Hf2TiS6 (space group P-3m1), start: r²SCAN by GW (G0W0@r2SCAN) → theoretical band gap 1.46 eV